[r2SCAN] Ba2ScOsO6 (R-3m): enthalpy of formation = -2.8 eV per atom
[r²SCAN+U] Y₂CrO₄ (I4/mmm): D_calc = 5.51 g/cm³, energy above the convex hull of competing phases = 123 meV atom⁻¹